Calculated properties

Task: estimate the r²SCAN, from the elastic constants result for ThRaO₃ [P4/mbm].
Answer: longitudinal sound velocity vl (polycrystalline average) 4.59 km s⁻¹, S-wave velocity VS of the polycrystalline aggregate 2.51 km s⁻¹ and ΘD (elastic) 311 K